First-principles data

formula & space group & case & functional & result & lab value \\
\hline
rock-salt BrRb & Fm-3m, cubic & external pressure of 1.5 GPa & DFT-PBE & Poisson's ratio ν_H in the Hill approximation 0.327 & BrRb (Fm-3m) at ambient pressure: Poisson's ratio 0.29 (polycrystal, 298 K) \\
rock-salt FRb & Fm-3m, cubic & - & SCAN & Poisson's ratio ν_H in the Hill approximation 0.303; longitudinal sound speed in the polycrystalline material 3.633 km s⁻¹; transverse acoustic velocity v_T in polycrystalline form 1.930 km s⁻¹; Debye temperature from elastic wave velocities 228.9 K & Poisson's ratio 0.299 (rock salt, 295 K, Hill average of single-crystal constants, ultrasonic pulse), longitudinal speed of sound 3.42 km/s (rock salt, polycrystal), transverse speed of sound 1.82 km/s (rock salt, polycrystal), Debye temperature 212 K (NaCl structure, 298 K, from elastic constants) \\